## gas-phase dissociative ionization e⁻ + SiMe2(SMe) → SiMe2 + SMe⁺ (rearranged) + 2 e⁻
B2GP-PLYP-D3(BJ)//ωB97X-D3(BJ) results
remark: not checked against measurements
thermochemical threshold energy at 0 K: 10.64 eV

## gas-phase dissociative ionization e⁻ + Sb(NEtMe)2(OH) → Sb(NEtMe)2 + OH⁺ + 2 e⁻
B2GP-PLYP-D3(BJ)//ωB97X-D3(BJ) results
remark: not checked against measurements
thermochemical threshold energy at 0 K: 16.58 eV

## gas-phase dissociative electron attachment e⁻ + Ta(NtBu)Br → Ta(NtBu) + Br⁻
CCSD(T)//ωB97X-D3(BJ) results
remark: not checked against measurements; a ground state's spin is unsure
thermochemical threshold energy at 0 K: 0.51 eV

## the gas-phase dissociative electron attachment e⁻ + MgH(NEt2) → Mg(NEt2) + H⁻
B2GP-PLYP-D3(BJ)//ωB97X-D3(BJ) results
remark: not checked against measurements
thermochemical threshold energy at 0 K: 2.41 eV

## the gas-phase ion-pair formation e⁻ + AsMe2(NiPr2) → AsMe2⁻ + NiPr2⁺ (rearranged) + e⁻
r2SCAN-D4//ωB97X-D3(BJ) results
remark: not checked against measurements
thermochemical threshold energy at 0 K: 6.24 eV

## gas-phase dissociative electron attachment e⁻ + CrO2(NMe2)2 → CrO2(NMe2)⁻ + NMe2
ωB97M-V//ωB97X-D3(BJ) results
remark: not checked against measurements; the double hybrid and the other functionals disagree
thermochemical threshold energy at 0 K: -0.06 eV

## gas-phase ion-pair formation e⁻ + V(O)Et3 → VEt3⁺ (rearranged) + O⁻ + e⁻
r2SCAN-D4//ωB97X-D3(BJ) results
remark: not checked against measurements
thermochemical threshold energy at 0 K: 11.50 eV

## YCl(NiPr<sub>2</sub>) + Cl⁺ + 2e⁻ channel in the electron ionization of gas-phase YCl<sub>2</sub>(NiPr<sub>2</sub>)
ωB97M-V//ωB97X-D3(BJ) results
remark: not checked against measurements
thermochemical threshold energy at 0 K: 18.53 eV

## the gas-phase dissociative ionization e⁻ + Mn(iPr-amd)2 → Mn(iPr-amd)⁺ + iPr-amd + 2 e⁻, iPr-amd: N,N'-diisopropylacetamidinato
PBE0-D3(BJ)//ωB97X-D3(BJ) results
remark: not checked against measurements
thermochemical threshold energy at 0 K: 9.78 eV

## gas-phase dissociative ionization e⁻ + Nb(SiMe3)Cl4 → NbCl4⁺ + SiMe3 + 2 e⁻
B2GP-PLYP-D3(BJ)//ωB97X-D3(BJ) results
remark: not checked against measurements
thermochemical threshold energy at 0 K: 9.42 eV

## the gas-phase dissociative ionization e⁻ + Ni(OH)(hfac) → Ni(hfac)⁺ + OH + 2 e⁻, hfac: hexafluoroacetylacetonato
r2SCAN-D4//ωB97X-D3(BJ) results
remark: not checked against measurements
thermochemical threshold energy at 0 K: 11.75 eV

## gas-phase dissociative ionization e⁻ + VEt3(OH) → VEt3 + OH⁺ + 2 e⁻
B2GP-PLYP-D3(BJ)//ωB97X-D3(BJ) results
remark: not checked against measurements
thermochemical threshold energy at 0 K: 17.46 eV

## Mn(SiH<sub>3</sub>)(CO)<sub>4</sub>⁻ + CO⁺ ion-pair channel of gas-phase Mn(SiH<sub>3</sub>)(CO)<sub>5</sub> under electron impact
r2SCAN-D4//ωB97X-D3(BJ) results
remark: not checked against measurements
thermochemical threshold energy at 0 K: 13.06 eV

## gas-phase dissociative electron attachment e⁻ + V(OH)(OEt)3 → V(OH)(OEt)2⁻ + OEt
PBE0-D3(BJ)//ωB97X-D3(BJ) results
remark: not checked against measurements; a structure keeps a stray imaginary mode
thermochemical threshold energy at 0 K: 2.52 eV

## gas-phase electron-impact dissociative ionization TaF<sub>5</sub>(NH<sub>3</sub>) + e⁻ → NH<sub>3</sub>⁺ + TaF<sub>5</sub> + 2e⁻
CCSD(T)//ωB97X-D3(BJ) results
remark: not checked against measurements
thermochemical threshold energy at 0 K: 11.47 eV

## gas-phase dissociative ionization e⁻ + Si(GeH3)(NMe2)3 → Si(GeH3)(NMe2)2⁺ + NMe2 + 2 e⁻
B2GP-PLYP-D3(BJ)//ωB97X-D3(BJ) results
remark: not checked against measurements
thermochemical threshold energy at 0 K: 9.21 eV

## gas-phase dissociative electron attachment e⁻ + SeMe(OtBu) → Se(OtBu) + CH3⁻
CCSD(T)//ωB97X-D3(BJ) results
remark: not checked against measurements
thermochemical threshold energy at 0 K: 2.46 eV

## gas-phase dissociative ionization e⁻ + Ta(NEt)Br3 → TaBr3 + NEt⁺ (rearranged) + 2 e⁻
CCSD(T)//ωB97X-D3(BJ) results
remark: not checked against measurements; a ground state's spin is unsure
thermochemical threshold energy at 0 K: 13.43 eV

## gas-phase dissociative electron attachment e⁻ + Sn(OH)(iPr-amd) → Sn(OH)⁻ + iPr-amd, iPr-amd: N,N'-diisopropylacetamidinato
B2GP-PLYP-D3(BJ)//ωB97X-D3(BJ) results
remark: not checked against measurements
thermochemical threshold energy at 0 K: 2.99 eV

## gas-phase dissociative ionization e⁻ + Sn(tBu)(NMe2)2 → Sn(tBu)(NMe2) + NMe2⁺ (rearranged) + 2 e⁻
B2GP-PLYP-D3(BJ)//ωB97X-D3(BJ) results
remark: not checked against measurements
thermochemical threshold energy at 0 K: 6.90 eV

## gas-phase dissociative ionization e⁻ + YEt2(OH) → YEt(OH)⁺ (rearranged) + C2H5 + 2 e⁻
PBE0-D3(BJ)//ωB97X-D3(BJ) results
remark: not checked against measurements
thermochemical threshold energy at 0 K: 7.88 eV

## gas-phase dissociative electron attachment e⁻ + PdMe2(PMe3) → PdMe(PMe3) + CH3⁻
r2SCAN-D4//ωB97X-D3(BJ) results
remark: not checked against measurements
thermochemical threshold energy at 0 K: 2.11 eV

## the gas-phase dissociative ionization e⁻ + Co(CF3)(CO)3 → Co(CF3)(CO)2 + CO⁺ + 2 e⁻
PBE0-D3(BJ)//ωB97X-D3(BJ) results
remark: not checked against measurements; a ground state's spin is unsure
thermochemical threshold energy at 0 K: 15.03 eV

## gas-phase dissociative electron attachment e⁻ + SiCl3(NEt2) → SiCl3⁻ + NEt2
CCSD(T)//ωB97X-D3(BJ) results
remark: not checked against measurements
thermochemical threshold energy at 0 K: 1.35 eV